First-principles data

We ran harmonic transition-state theory on r2SCAN+rVV10//rev-vdW-DF2 on the reaction Hf(N(CH3)2)Cp(NH)* + H* → HfCp(NH)* + HN(CH3)2* on Hf/N-terminated HfN(100) (remark: the same calculation in rev-vdW-DF2 missed its lab check on barriers) and found that its lg(k_rev/s⁻¹) at 300 °C, site-normalised, unit coverages is 8.2.

When the reaction Al(hfac)Cl2* → Al(hfac)Cl* + Cl* on Al/Cu-terminated θ-CuAl2(101) (hfac: hexafluoroacetylacetonate) is calculated with harmonic transition-state theory on optB88-vdW//rev-vdW-DF2 (remark: the same calculation in rev-vdW-DF2 missed its lab check on barriers; an earlier saddle may be higher), the lg(k_rev/s⁻¹) at 300 °C, site-normalised, unit coverages is 5.9 and the log10 of the reaction probability per incident gas molecule at 300 °C is 0.0.

We ran harmonic transition-state theory on rev-vdW-DF2 on the reaction TiCpCl3* + H* → TiCpCl2* + HCl* on Si/Ti-terminated Ti5Si3(0001) (remark: this method missed its lab check on barriers; the program warned about an electronic state; an adsorbate's ring lies on the surface, and has nearly left its metal; the path's real top is probably higher; only an estimate, as no saddle converged) and found that its lg(k_rev/s⁻¹) at 300 °C, site-normalised, unit coverages is 6.5.

When WF6* + Al* -> WF5* + AlF* on W (110) is calculated with harmonic transition-state theory on optB88-vdW//rev-vdW-DF2 (remark: the same calculation in rev-vdW-DF2 missed its lab check on barriers; the saddle is only one stage's, and another may be higher; DFT didn't follow the whole path), the lg(k_rev/s⁻¹) at 300 °C, site-normalised, unit coverages is -12.2.

When the reaction Al(EtCp)Cl2* → AlCl2* + (EtCp)* on Al/Ru-terminated RuAl(110) is calculated with harmonic transition-state theory on rev-vdW-DF2 (remark: this method missed its lab check on barriers), the lg(k_rev/s⁻¹) at 300 °C, site-normalised, unit coverages is 9.7 and the log10 of the reaction probability per incident gas molecule at 300 °C is 0.0.

When the dissociation step N2(a) → 2 N(a) over Ru(10-15) with an adlayer of 8.9 NH per nm² (1.35 nm² cell) is calculated with harmonic transition-state theory on RPBE//rev-vdW-DF2 (remark: the layer rearranges into a higher form than its reference, and a lower one may exist; the barrier may be too high, as the path starts above the reactants' lowest state), the lg(k_rev/s⁻¹) at 300 °C, site-normalised, unit coverages is 9.8.

When the elementary step AlCl2* → AlCl* + Cl* on CoAl(110) (Al/Co termination, P precoverage 5.5 nm⁻²) (0.91 nm² cell) is calculated with harmonic transition-state theory on rev-vdW-DF2 (remark: this method missed its lab check on clean surfaces' barriers; the saddle has no imaginary mode on a rigid slab; the surface itself rearranges), the lg(k_rev/s⁻¹) at 300 °C, site-normalised, unit coverages is 10.8.

We ran harmonic transition-state theory on optB88-vdW//rev-vdW-DF2 on NH3* + F* -> NH2* + HF* on Pt (111) (remark: the same calculation in rev-vdW-DF2 missed its lab check on barriers) and found that its lg(k_rev/s⁻¹) at 300 °C, site-normalised, unit coverages is 8.1.

We ran harmonic transition-state theory on r2SCAN+rVV10//rev-vdW-DF2 on the dissociation of adsorbed Mo(NH3)(CO)4 into adsorbed Mo(NH2)(CO)4 and H on Mo/N-terminated β-Mo2N(001) (remark: the same calculation in rev-vdW-DF2 missed its lab check on barriers; a ligand is bound by another atom than usual) and found that its lg(k_rev/s⁻¹) at 300 °C, site-normalised, unit coverages is -2.5.

We ran harmonic transition-state theory on RPBE//rev-vdW-DF2 on the splitting of surface-bound AlH(CH3)2 into surface-bound Al(CH3)2 and H on the Al/Sc-terminated (111) face of Al3Sc already carrying 10.3 adsorbed scandium atoms per square nanometer (1.16 nm² cell) (remark: the program warned about an electronic state) and found that its lg(k_rev/s⁻¹) at 300 °C, site-normalised, unit coverages is 6.4.

We ran harmonic transition-state theory on RPBE//rev-vdW-DF2 on the surface reaction SiH3Cl* → SiH3* + Cl* on the (110) face of CsCl-type RuSi with mixed Ru–Si termination and 3.1 preadsorbed PF3 per nm² (0.97 nm² cell) (remark: the barrier may be too high, as the path starts above the reactants' lowest state) and found that its lg(k_rev/s⁻¹) at 300 °C, site-normalised, unit coverages is 7.8 and its log10(reaction probability per collision from the gas) at 300 °C, site blocking by the layer ignored is -9.8.

We ran harmonic transition-state theory on RPBE//rev-vdW-DF2 on the reaction Si2H6* → 2 SiH3* on Si-terminated CoSi2(111) precovered with 0.7 iPr-dad per nm² (1.49 nm² cell, iPr-dad: 1,4-diisopropyl-1,4-diazabutadiene) and found that its lg(k_rev/s⁻¹) at 300 °C, site-normalised, unit coverages is -7.1 and its log10(reaction probability per collision from the gas) at 300 °C, site blocking by the layer ignored is -14.4.

When dissociation of adsorbed AlClI3 into AlI3* and Cl* on Al-terminated NiAl(100) is calculated with harmonic transition-state theory on RPBE//rev-vdW-DF2, the lg(k_rev/s⁻¹) at 300 °C, site-normalised, unit coverages is 10.6.

We ran harmonic transition-state theory on rev-vdW-DF2 on the reaction SiH2I2* → SiH2I* + I* on Co/Si-terminated CoSi(100) precovered with 1.9 (Cp) per nm² (1.56 nm² cell) (remark: this method missed its lab check on clean surfaces' barriers; the barrier may be too high, as the path starts above the reactants' lowest state) and found that its lg(k_rev/s⁻¹) at 300 °C, site-normalised, unit coverages is 2.2 and its log10(reaction probability per collision from the gas) at 300 °C, site blocking by the layer ignored is 0.0.

We ran harmonic transition-state theory on r2SCAN+rVV10//rev-vdW-DF2 on SiH2I2* → SiH2I* + I* on the Si-terminated Mo3Si(110) surface with 3.0 CO/nm² preadsorbed (1.35 nm² cell) (remark: the same calculation in rev-vdW-DF2 missed its lab check on clean surfaces' barriers; an adsorbed state may be short-lived) and found that its lg(k_rev/s⁻¹) at 300 °C, site-normalised, unit coverages is 7.8.

We ran harmonic transition-state theory on rev-vdW-DF2 on the reaction SiCl* → Cl* + Si* on Si-terminated tetragonal WSi2(112) precovered with 14.5 Si per nm² (1.24 nm² cell) (remark: this method missed its lab check on clean surfaces' barriers; the surface itself rearranges; the search may have missed a lower arrangement of the layer) and found that its lg(k_rev/s⁻¹) at 300 °C, site-normalised, unit coverages is 3.1.

We ran harmonic transition-state theory on rev-vdW-DF2 on Si3H8* → SiH3SiHSiH3* + H* on the Si-terminated NbSi2(10-12) surface with 7.8 CH3O/nm² preadsorbed (1.53 nm² cell) (remark: this method missed its lab check on clean surfaces' barriers; the surface itself rearranges; the layer rearranges into a higher form than its reference, and a lower one may exist; the barrier may be too low, as DFT didn't follow the whole path) and found that its lg(k_rev/s⁻¹) at 300 °C, site-normalised, unit coverages is 4.5.

We ran harmonic transition-state theory on r2SCAN+rVV10//rev-vdW-DF2 on the reaction Ir(EtCp)* + O* → Ir(cyclo[C(CH2CH2)CHCHCHCH])* + OH* on Ir(100) (remark: the same calculation in rev-vdW-DF2 missed its lab check on barriers; an adsorbate's ring lies on the surface, and has nearly left its metal) and found that its lg(k_rev/s⁻¹) at 300 °C, site-normalised, unit coverages is -1.2.

We ran harmonic transition-state theory on rev-vdW-DF2 on the reaction Mo(PhMe)2* → Mo(PhMe)* + PhMe* on Mo(110) (remark: this method missed its lab check on barriers; an adsorbate's ring lies on the surface, and has nearly left its metal; the path may rise further; only an estimate, as no saddle converged) and found that its lg(k_rev/s⁻¹) at 300 °C, site-normalised, unit coverages is -26.7.

We ran harmonic transition-state theory on optB88-vdW//rev-vdW-DF2 on Ni adatom formation via Ni(CH3N(CH2)CH2CH2N(CH3)CH3)* → Ni* + CH3N(CH2)CH2CH2N(CH3)CH3* on the Al-terminated (10-11) face of Ni2Al3 (remark: the same calculation in rev-vdW-DF2 missed its lab check on barriers; the surface itself rearranges; a lower minimum than the products' lies just after the saddle) and found that its lg(k_rev/s⁻¹) at 300 °C, site-normalised, unit coverages is 3.3.

When the reaction of adsorbed cyclo[CH(O)CHCH2CH2CHCH] with adsorbed O to adsorbed cyclo[CH(O)CHCHCH2CHCH] and OH on Rh(100) is calculated with harmonic transition-state theory on RPBE//rev-vdW-DF2 (remark: a lower minimum than the products' lies just after the saddle), the lg(k_rev/s⁻¹) at 300 °C, site-normalised, unit coverages is -1.5.

We ran harmonic transition-state theory on rev-vdW-DF2 on Co(CH2CHCH2)(CO)3* + O* -> Co(CH2CHCH2)(CO)2* + CO2* on Co (0001) (remark: this method missed its lab check on barriers; the saddle is only one stage's, and another may be higher; DFT didn't follow the whole path) and found that its lg(k_rev/s⁻¹) at 300 °C, site-normalised, unit coverages is 3.6.

We ran harmonic transition-state theory on r2SCAN+rVV10//rev-vdW-DF2 on the transfer of an hfac ligand from adsorbed AlH2(hfac) to the Cu(111) surface to leave adsorbed AlH2 (hfac: hexafluoroacetylacetonate) (remark: the same calculation in rev-vdW-DF2 missed its lab check on barriers; DFT didn't follow the whole path) and found that its lg(k_rev/s⁻¹) at 300 °C, site-normalised, unit coverages is 11.4 and its log10 of the reaction probability per incident gas molecule at 300 °C is -2.8.

We ran harmonic transition-state theory on rev-vdW-DF2 on SiH3CH3_ad → CH3_ad + SiH3_ad on Cl-precovered NiSi2(111) (Si-term., 9.5 Cl_ad/nm²) (1.15 nm² cell) (remark: this method missed its lab check on clean surfaces' barriers; the surface itself rearranges; the layer rearranges into a higher form than its reference, and a lower one may exist; the barrier may be too high, as the path starts above the reactants' lowest state) and found that its lg(k_rev/s⁻¹) at 300 °C, site-normalised, unit coverages is -3.7.